Computed values

platinum tin fluoride (PtSnF<sub>6</sub>) (C2/m)
functional: r2SCAN+rVV10
elastic stiffness C46: -17.5 GPa